We ran BEEF-vdW on Ga4Mg4NP3 (I4mm, no. 107) (remark: doubtful: the cell and its end members may not have kept one structure) and found that its ΔH_mix relative to MgGaN (P4/nmm) and MgGaP (P4/nmm) is 61.17 meV atom⁻¹.